DFT results

| compound | symmetry | theory | highest spin moment of any atom [μB] |
|---|---|---|---|
| GdYN2 | P-6m2 | HSEsol | 6.877 |